- cobalt on the Al sublattice at the Σ3 (111)[11̄0] symmetric tilt grain boundary in NiAl with the CsCl structure, solute coverage 7.04 atoms/nm²: LDA + Landauer transport (remark: the same calculation in r2SCAN missed its lab check on pure metals' clean boundaries; the functionals differ widely on the added resistance; what a magnetic solute adds depends strongly on the functional; may not be converged) increase in resistance-area product over the clean boundary 0.82 fΩ m², area-specific resistance 1.50 fΩ m², average probability of electron reflection 61.9 %, areal Landauer conductance 0.4132 ×10¹⁵ S/m²
- Ru solute at the Cu Σ5(210)[001] STGB (fcc), dopant on Cu site, 3.5 dopant atoms/nm²: LDA + Landauer transport (remark: the same calculation in r2SCAN missed its lab check on pure metals' clean boundaries; what a magnetic solute adds depends strongly on the functional; the functionals differ on the solute's moment; may not be converged; its magnetic state is unsure) increase in resistance-area product over the clean boundary 0.399 fΩ m², area-specific resistance 0.535 fΩ m², average probability of electron reflection 38.3 %, areal Landauer conductance 0.7156 ×10¹⁵ S/m²
- bcc-Mo Σ11[11̄0](332) STGB with O impurities, interstitial impurity, 4.3 impurity atoms per nm²: LAK + Landauer transport (remark: the same calculation in r2SCAN missed its lab check on pure metals' clean boundaries; may not be converged) increase in resistance-area product over the clean boundary 0.457 fΩ m², area-specific resistance 1.41 fΩ m², average probability of electron reflection 62.0 %, areal Landauer conductance 0.4388 ×10¹⁵ S/m²
- Si at the Σ11 (113)[1-10] symmetric tilt grain boundary in fcc Rh, substituting for Rh, 2.78 solute atoms per nm²: LAK + Landauer transport (remark: the same calculation in r2SCAN missed its lab check on pure metals' clean boundaries; may not be converged) increase in resistance-area product over the clean boundary 0.137 fΩ m², area-specific resistance 0.323 fΩ m², average probability of electron reflection 43.5 %, areal Landauer conductance 1.349 ×10¹⁵ S/m²
- O at the asymmetric 70° grain boundary (10 -6 -4 1)/(8 -6 -2 -9) in hcp Ru, lowest arrangement found, 7.94 solute atoms per nm²: r²SCAN + Landauer transport (remark: this method missed its lab check on pure metals' clean boundaries; the solute changed the boundary's structure) increase in resistance-area product over the clean boundary 0.185 fΩ m², area-specific resistance 0.944 fΩ m², electron reflection coefficient R (mean), (10 6̄ 4̄ 1) side incidence 57.3 %, electron reflection coefficient R (mean), (8 6̄ 2̄ 9̄) side incidence 62.4 %, areal Landauer conductance 0.6337 ×10¹⁵ S/m²
- manganese on the Al sublattice at the Σ3 (112)[11̄0] symmetric tilt grain boundary in RuAl with the CsCl structure, solute coverage 4.59 atoms/nm²: PBEsol + Landauer transport (remark: the same calculation in r2SCAN missed its lab check on pure metals' clean boundaries; what a magnetic solute adds depends strongly on the functional; may not be converged) increase in resistance-area product over the clean boundary 0.494 fΩ m², area-specific resistance 1.12 fΩ m², average probability of electron reflection 60.4 %, areal Landauer conductance 0.5416 ×10¹⁵ S/m²
- B solute at the Ir Σ5(310)[001] STGB (fcc), interstitial impurity, 4.28 impurity atoms per nm²: LAK + Landauer transport (remark: the same calculation in r2SCAN missed its lab check on pure metals' clean boundaries; may not be converged) increase in resistance-area product over the clean boundary -0.027 fΩ m², area-specific resistance 0.792 fΩ m², average probability of electron reflection 61.5 %, areal Landauer conductance 0.7760 ×10¹⁵ S/m²